{"formula": "CsMnAs", "sg": "P4/nmm", "case": "neutral Mn-on-As antisite defect, 24-atom supercell", "xc": "DFT-PBEsol", "average nearest-neighbor outward relaxation at the defect site [angstrom]": 0.188, "maximum atomic displacement in the host lattice [angstrom]": 0.318}
{"formula": "HgZn4Te5", "sg": "I-4m2", "case": "neutral vacancy on the Zn sublattice (site 1 of 2), 30-atom supercell", "xc": "DFT-r2SCAN", "average nearest-neighbor outward relaxation at the defect site [angstrom]": -0.093, "maximum atomic displacement in the host lattice [angstrom]": 0.121}
{"formula": "RuPtAgAl", "sg": "F-43m", "case": "neutral Pt vacancy, 32-atom cell", "xc": "DFT-r2SCAN", "average nearest-neighbor outward relaxation at the defect site [angstrom]": -0.147, "maximum atomic displacement in the host lattice [angstrom]": 0.351}
{"formula": "MgLaPd2Zn", "sg": "I-4m2", "case": "neutral Mg-on-Zn antisite, 25-atom cell", "xc": "DFT-r2SCAN", "average nearest-neighbor outward relaxation at the defect site [angstrom]": 0.067, "maximum atomic displacement in the host lattice [angstrom]": 0.090}
{"formula": "Pb7STe6", "sg": "C2/m", "case": "neutral Pb vacancy (site 3 of 4), 42-atom cell", "xc": "DFT-r2SCAN", "average nearest-neighbor outward relaxation at the defect site [angstrom]": 0.138, "maximum atomic displacement in the host lattice [angstrom]": 0.285}
{"formula": "Sn5Ge10Si", "sg": "P3m1", "case": "neutral vacancy on the Ge sublattice (site 8 of 10), 48-atom supercell", "xc": "DFT-r2SCAN", "average nearest-neighbor outward relaxation at the defect site [angstrom]": -0.377, "maximum atomic displacement in the host lattice [angstrom]": 0.421}
{"formula": "LaZnSi", "sg": "P6_3/mmc", "case": "neutral vacancy on the La sublattice (site 2 of 2), 36-atom supercell", "xc": "DFT-r2SCAN", "average nearest-neighbor outward relaxation at the defect site [angstrom]": 0.023, "maximum atomic displacement in the host lattice [angstrom]": 0.107}
{"formula": "W3Rh5", "sg": "Amm2", "case": "neutral Rh-on-W antisite defect (site 3 of 3), 32-atom supercell", "xc": "DFT-r2SCAN", "average nearest-neighbor outward relaxation at the defect site [angstrom]": -0.005, "maximum atomic displacement in the host lattice [angstrom]": 0.071}